Simulation summary

MgLaNO (space group Pca21), neutral Cu at an interstitial site, cell size N_atoms = 32
functional: DFT-r2SCAN
maximum change in position of a host atom: 0.736 Å